Computed values

## Pb7S5Se2 (P-1), (010) surface, 8.5 Å film
DFT-r2SCAN results
electron affinity χ: 3.74 eV